{"compound": "gaseous BF3(NMe3)", "method": "PBE0-D3(BJ)", "dipole moment [D]": 6.04, "HOMO energy [eV]": -9.48, "computed HOMO-LUMO gap [eV]": 9.02, "zero-point energy [kJ/mol]": 361.0, "standard entropy at 298 K [J/(mol K)]": 366, "harmonic wavenumber of the strongest infrared band [cm-1]": 1216}
{"compound": "gaseous RuF5", "system": "name: ruthenium pentafluoride", "method": "ωB97M-V without VV10//ωB97X-D3(BJ)", "dipole moment [D]": 0.60}
{"compound": "gaseous LaCl2(NMe2)", "method": "PBE0-D3(BJ)", "dipole moment [D]": 3.70, "HOMO energy [eV]": -6.73, "computed HOMO-LUMO gap [eV]": 4.78, "zero-point energy [kJ/mol]": 216.0, "standard entropy at 298 K [J/(mol K)]": 426, "harmonic wavenumber of the strongest infrared band [cm-1]": 2974}
{"compound": "gaseous GaH3(AsH3)", "system": "name: (arsine)trihydridogallium", "method": "ωB97M-V without VV10//ωB97X-D3(BJ)", "dipole moment [D]": 3.45}